DFT results

Calculations on the MgCdHgS$_3$(010) surface in Imm2, orthorhombic (8.2 Å thick) with MS-PBEl yield an electron affinity of 4.00 eV.
Calculations on LaGe$_5$ in Immm, orthorhombic with HISS yield a near-Fermi-level density of states (DOS, window half-width ≈ 0.4 eV) of 0.328 states/eV per atom.